First-principles data

vdW-DF3-opt1 gives NbNi2 [Cmcm, no. 63] a density of states within about 0.2 eV of the Fermi level of 0.723 states/eV per atom.
r2SCAN gives the (10-10) surface plane of Sc3Pd2Cu [P-3m1, no. 164] (t_film = 8.0 Å) a density of states within about 0.2 eV of the Fermi level of 0.729 states/eV per atom.
HSE06 predicts that the (101) surface plane of CoCuSn4 [P4/mmm, no. 123] (t_film = 10.8 Å) has a density of states within about 0.2 eV of the Fermi level of 0.345 states/eV per atom.
HSE06 predicts that a (11-20) film of RhCo3Pt (about 8 Å thick, with Ir for the outermost Rh) has a density of states within about 0.2 eV of the Fermi level of 0.290 states/eV per atom, a spin polarisation near the Fermi level of 11.09 % and a largest spin moment on one atom of 2.369 μB.
HSE06 gives FeNbGe2 [P4/nmm] a density of states within about 0.2 eV of the Fermi level of 0.185 states/eV per atom, a spin polarisation near the Fermi level of -8.62 % and a largest spin moment on one atom of 3.075 μB.
optB86b-vdW gives the (100) surface of YRuSi [P4/nmm] (18.7 Å film) a density of states within about 0.2 eV of the Fermi level of 0.762 states/eV per atom.
HSE06+D3(BJ) gives MnTa2S6 [C2/m, no. 12] a density of states within about 0.2 eV of the Fermi level of 0.134 states/eV per atom, a spin polarisation near the Fermi level of -71.05 % and a largest spin moment on one atom of 2.107 μB.
r2SCAN predicts that the (010) surface plane of Mo6Ag [Fmmm, no. 69] (t_film = 6.6 Å) has a density of states within about 0.2 eV of the Fermi level of 0.929 states/eV per atom.
optPBE-vdW predicts that the (010) surface plane of La6Ag5Al [Cmmm, no. 65] (t_film = 8.0 Å) has a density of states within about 0.2 eV of the Fermi level of 1.095 states/eV per atom.
r2SCAN predicts that the (110) surface plane of Zr3TaSi2 [Fmm2, no. 42] (t_film = 6.8 Å) has a density of states within about 0.2 eV of the Fermi level of 0.836 states/eV per atom.
HSE06 gives the (11-20) surface of Hf4C2AsSe [P-6m2] (8.5 Å film) a density of states within about 0.2 eV of the Fermi level of 0.344 states/eV per atom.
r2SCAN gives Nb2Ru [P-3m1] a density of states within about 0.2 eV of the Fermi level of 0.433 states/eV per atom.
HSE06 gives the (11-20) surface of Mg2Pd3Sn2 [R3m] (11.2 Å film) (remark: doubtful) a density of states within about 0.2 eV of the Fermi level of 0.385 states/eV per atom.
LDA gives the (100) surface plane of MgZrRh [Pnma, no. 62] (t_film = 11.1 Å) a density of states within about 0.2 eV of the Fermi level of 0.650 states/eV per atom.
HSE06 predicts that the (11-20) surface plane of SrPdP [P-6m2, no. 187] (t_film = 6.1 Å) has a density of states within about 0.2 eV of the Fermi level of 0.617 states/eV per atom.
HSE06 predicts that the (10-10) surface plane of CaPt2In [P6_3/mmc, no. 194] (t_film = 7.9 Å) (remark: doubtful) has a density of states within about 0.2 eV of the Fermi level of 0.343 states/eV per atom.
SOGGA gives TiRu5Si4 [P4/mmm, no. 123] a density of states within about 0.2 eV of the Fermi level of 0.230 states/eV per atom.
PBEsol gives a film with its surfaces parallel to the (001) planes of CoNi2 (~12 Å thick ({111} of the parent cubic lattice), outermost Ni replaced by Cu) a density of states within about 0.2 eV of the Fermi level of 1.147 states/eV per atom, a spin polarisation near the Fermi level of -68.56 % and a largest spin moment on one atom of 1.731 μB.
PBEsol predicts that the (001) surface plane of V11Pt [Immm, no. 71] (t_film = 6.2 Å) has a density of states within about 0.2 eV of the Fermi level of 1.531 states/eV per atom.
HSE06 gives the (110) surface of LaPd2GeSb [P4/nmm] (4.5 Å film) a density of states within about 0.2 eV of the Fermi level of 0.488 states/eV per atom.
r2SCAN predicts that Mg3La3PdIn2 [P-62m] has a density of states within about 0.2 eV of the Fermi level of 0.840 states/eV per atom.
optB88-vdW predicts that a film with its surfaces parallel to the (001) planes of WAl (roughly 12 Å in thickness, corresponding to a {100} face of the cubic parent) has a density of states within about 0.2 eV of the Fermi level of 0.200 states/eV per atom.
PBEsol predicts that Cr4Ru [I4/m] has a density of states within about 0.2 eV of the Fermi level of 1.149 states/eV per atom, a shear modulus (Hill average) of 119.9 GPa, a Young's modulus (Hill average) of 316.3 GPa, an elastic constant C11 of 448.3 GPa, an elastic constant C12 of 228.8 GPa and an elastic constant C13 of 199.8 GPa.
TM gives the (11-20) surface plane of LaZrPd2Sb2 [P-3m1, no. 164] (t_film = 9.1 Å) a density of states within about 0.2 eV of the Fermi level of 0.720 states/eV per atom.